DFT results

We ran r2SCAN+rVV10 on Va_Te⁰ in triclinic Se1 Te1 (space group P1, no. 1) and found that its change in net magnetic moment per vacancy is 0.00 μB.
We ran r2SCAN+rVV10 on orthorhombic Al1 Ru1 Y1 (space group Pnma, no. 62) and found that its bulk modulus K is 118 GPa.
We ran r2SCAN+rVV10 on the (0 0 1) face of monoclinic Cs2 Sb3 Te6 (space group C2/m, no. 12) and found that its E_vac − E_F is 1.60 eV.
We ran r2SCAN+rVV10 on orthorhombic Hg1 S5 Y7 (space group Cmcm, no. 63) and found that its ΔH_f is -1.91 eV per atom.
When the (0 0 1) face of tetragonal Ba4 O10 Zr3 (space group I4/mmm, no. 139) is calculated with band alignment in G0W0 (on r2SCAN's bands), the G₀W₀ ionisation potential (IP) is 5.23 eV and the EA (G0W0, most stable surface) is -0.01 eV.
When the (10-11) face of rhombohedral Mg(CH5N3)6(BH4)2 (space group R-3, no. 148) is calculated with r2SCAN+rVV10, the ionization potential (IP) is 5.57 eV.
We ran r2SCAN+rVV10 on monoclinic C1 Cl1 U1 (space group C2/m, no. 12) and found that its calculated electronic band gap is 0.00 eV.
When Va_O⁰ in orthorhombic O8 Si2 V3 (space group Cmce, no. 64) is calculated with r²SCAN, the change in net magnetic moment per vacancy is 0.00 μB.
When Ca16Al24Cr3WO64 (space group I-4) is calculated with r²SCAN, the magnetization M is 0.00 μB per atom.
When tetragonal Cu8 Si1 (space group I4/mmm, no. 139) is calculated with r²SCAN, the magnetization M is 0.00 μB per atom.
When the (010) surface of Mn2CoB2 (space group Cmmm) is calculated with r²SCAN, the surface energy γ is 2.78 J/m2.
We ran r²SCAN on the (0 1 0) face of orthorhombic Er2 Ga5 Rh3 (space group Ibam, no. 72) and found that its surface energy γ is 1.50 J/m2.
When trigonal C1 Hf6 N2 (space group P-31m, no. 162) (no spin) is calculated with r²SCAN, the V/N is 15.8 Å3/atom.
We ran r²SCAN on monoclinic C1 La1 O1 (space group C2/m, no. 12) and found that its magnetization M is 0.00 μB per atom.
We ran r²SCAN on the (2 0 -1) face of monoclinic Ga15 Ge4 Rh1 Sb8 Te4 (space group Cm, no. 8) and found that its surface energy γ is 0.59 J/m2.
We ran HSEsol on Sr24Hf3ReO32 (space group Pm-3m) (remark: the magnetic order is undecided) and found that its magnetization M is 0.05 μB per atom.